First-principles data

rev-vdW-DF2 run on CCH(O)CH2CH2CCHCHCH ring adsorbed on Rh(211) (remark: this method missed its lab check) finished: formation energy taking H2O(g), CH4(g) and H2(g) as reference states = 6.80 eV
r2SCAN run on a-In-Zn-O (cation ratio In:Zn = 1:3), Zn atom (bonded to 4 O; 3.73 Å from the defect) at an O vacancy holding one H (charge +1; as H on metal; the missing O was bonded to 2 In and 1 Zn; nearest metals Zn at 1.8 Å, In at 2.1 Å, Zn at 2.7 Å, In at 2.7 Å and Zn at 2.9 Å) (remark: not checked against measurements; a learned potential made the glass; includes a lasting rearrangement of the glass; without the cell's charged background, about 0.2 eV higher per unit of positive charge; with the core hole its sign may differ) finished: Zn 1s XPS binding energy shift (initial-state approximation) referenced to the mean of all Zn sites in the defect-free film = 0.24 eV, Zn 1s binding energy shift without final-state effects, relative to the same atom in the absence of the defect = -0.07 eV
B3LYP-D4/C-PCM run on SiH2F–GeH3 molecule in water, initial state, bond at the dash not yet attacked finished: Si–Ge distance to the leaving group = 2.388 Å
PBE0-D3(BJ)//ωB97X-D3(BJ) run on gas-phase dissociation AsCl2(OtBu) → AsCl2 + OtBu (remark: not checked against measurements) finished: BDE(0 K) = 2.98 eV
ωB97X-D3(BJ) run on the product complex of the gas-phase ligand exchange In(CH3)3 + AlCl3 → In(CH3)2Cl + Al(CH3)Cl2, singlet finished: relative entropy at 298 K and 1 bar (vs. separated reactants) = -169.8 J/(mol K), length of the additional In-Cl bond between the two reactants = 2.59 Å, Mayer bond order (MBO) of the additional In–Cl bond linking the reactants = 0.41, Hirshfeld group charge Q of the atoms originating from the first reactant = 0.14 e
a collision-limit estimate on PBE0-D3(BJ) run on gas-phase reaction LaMeCl2 → LaCl2 + Me (remark: not checked against measurements) finished: upper-limit estimate of log10(k_∞ / s⁻¹) at T = 200 °C = -12.9, upper-limit estimate of log10(k_∞ / s⁻¹) at T = 300 °C = -7.7, upper-limit estimate of log10(k_∞ / s⁻¹) at T = 400 °C = -4.0
LAK ΔSCF on r2SCAN geometries run on amorphous In-Ga-Zn-O (In:Ga:Zn = 1:3:2), Ga atom (with a share of the trapped electrons; neighbours O at 1.94, 1.97 and 1.98 Å; nearest metal Zn at 2.46 Å; 1.47 Å from the defect) at an O vacancy (charge 0; the missing O was bonded to 1 In, 1 Ga and 2 Zn; nearest metals Ga at 1.5 Å, Zn at 1.5 Å, Zn at 2.3 Å, In at 2.7 Å and Ga at 3.4 Å) (remark: not checked against measurements; a learned potential made the glass) finished: Ga 2p chemical shift in binding energy, referenced to the average of all Ga sites in the defect-free film = -0.10 eV
r2SCAN with HSE06 band edges run on Ta3N5 (space group Cmcm), interstitial As, in the growth that favours it most, with chemical potentials relative to the elements of 0 eV for As (remark: a lower state may be missing; not checked against measurements) finished: formation energy E_f of the defect with charge +3 for a Fermi level at the top of the valence band = -2.05 eV, formation energy E_f of the defect with charge +2 for a Fermi level at the top of the valence band = 0.00 eV, formation energy E_f of the defect with charge +1 for a Fermi level at the top of the valence band = 1.29 eV, formation energy E_f of the defect with charge -1 for a Fermi level at the top of the valence band = 5.42 eV, formation energy E_f of the defect with charge -3 for a Fermi level at the top of the valence band = 10.57 eV, formation energy ΔE_f with the Fermi level at the center of the bandgap = 1.36 eV
LAK run on O-vacancy defect in a sandwich of Pt(111), amorphous Al2O3 and Pt(111), in a-Al2O3, 7.5 Å from the outermost atomic plane of the electrode at interface 1, coordinated by 3 Al, 9.9×10¹³ cm⁻² (remark: one site in one model; includes another atom's leaving its site; the charge is unsure; run without spin) finished: charge state adopted at the electrode's Fermi energy = 2 e
r2SCAN+rVV10 run on Ti(OiPr)4 adsorbed on hydroxylated monoclinic ZrO2(-111), with 4.5 bridging OH per nm², molecularly adsorbed at 0.56 per nm² (remark: not checked against measurements; a bond of the surface opens) finished: electronic adsorption energy ΔE_ads, exothermic negative = -3.20 eV
HSE06 on r2SCAN+rVV10 geometries run on the 180° domain wall on (010) in polar orthorhombic (Pca21) HfO2, with the tetragonal pattern reversed and the polar layers in register, which is locally Pbca, strained across the polar axis by +1.5% along a and 0% along b (remark: not checked against measurements) finished: computed E_g (of a single domain, on the supercell's k-mesh) = 6.11 eV, computed E_g (with the walls, on the supercell's k-mesh) = 6.01 eV, VBM shift relative to a single domain = -0.01 eV, CBO relative to a single domain = -0.11 eV
LAK on r2SCAN geometries run on a-InGaZnO4 model prepared by cooling at 270 K/ps, O atom (bonded to 3 In and 1 Zn at 2.05 to 2.34 Å), melt-quench model no. 7, without defects (remark: such values missed their lab check; a learned potential made the glass) finished: ¹⁷O quadrupole coupling C_Q (eQV_zz/h) = 1.89 MHz
transition-state theory on ωB97M-V//r2SCAN+rVV10 run on amorphous Al2O3 with 7.2×10¹⁴ OH/cm², reaction O-H* + MoO2Cl2 → O-MoO2Cl* + HCl at a full inhibitor layer of iodoethane (bound by EtI + H* → C2H5* + HI; 4.5 per nm²), less one molecule per cell,, 10 Pa gas pressure, 1.11 nm² cell (remark: not checked against measurements; one patch of a glass that a learned potential made; the slab has a lower form; with estimated vibrations) finished: Arrhenius E_a of the reaction from the adsorbed state at 400 °C = 0.82 eV, base-10 logarithm of the unimolecular rate constant from the adsorbed state in s⁻¹ at 400 °C = 6.9, log k_b (base 10, backward reaction, s⁻¹) at 400 °C = 9.1, log10 of the reactive sticking probability at 400 °C = -1.8
optB88-vdW//rev-vdW-DF2 run on Zn(C2H5)(dmap) adsorbed on Cu(111), dmap: 1-dimethylamino-2-propoxide (remark: the same calculation in rev-vdW-DF2 missed its lab check) finished: adsorbate binding energy (negative = attractive) = -1.69 eV, E_form (ref. Zn(s), CH4(g), H2O(g), NH3(g), H2(g)) = 4.59 eV
HISS run on Cl interstitial in amorphous In-Ga-Zn-O (In:Ga:Zn = 2:1:2), E_F = E_CBM, with respect to ½Cl2, site geometry at charge -1: chloride ion, d(Cl–Zn) = 2.57 Å, d(Cl–In) = 2.58 Å (remark: a learned potential made the glass; not checked against measurements; one site in one model) finished: defect formation energy, q = -1 = -1.84 eV
B2GP-PLYP-D3(BJ)//ωB97X-D3(BJ) run on gaseous IrCl(CO), name: carbonylchloroiridium (remark: not checked against measurements) finished: VIE = 9.78 eV, IE_ad = 9.23 eV, EA (vertical) = 3.29 eV, electron affinity (adiabatic) = 3.46 eV, VDE of the anion = 3.55 eV